First-principles data

| Formula | Space group | Method | Remark | Magnetization M [μB/atom] |
|---|---|---|---|---|
| Ca3RuInP4 | P21/m | DFT-r2SCAN | - | 0.00 |
| Ti2Ta5Mn | Pn-3m | DFT-r2SCAN | - | 0.00 |
| Mo3CrC3 | Pmn21 | DFT-r2SCAN | - | 0.00 |
| Mo4Te3 | P4/nmm | r2SCAN+rVV10 | - | 0.00 |
| CoGaTaS5 | P3m1 | r2SCAN+rVV10 | the magnetic order is undecided | 0.08 |
| Sr3MnO4 | Pmn21 | DFT-r2SCAN | - | 0.00 |
| Fe2Ga2VO8 | C2/m | r2SCAN+U | - | 0.08 |
| W6B | Cmcm | DFT-r2SCAN | - | 0.00 |
| Li4Be3O5 | C2 | DFT-r2SCAN | - | 0.00 |
| Al(H2PO4)3 | R3c | r2SCAN+rVV10 | - | 0.00 |
| Cr3Ni3Pd | Cm | DFT-r2SCAN | - | 0.00 |
| K2Na3B3 | I4/mmm | DFT-r2SCAN | - | 0.00 |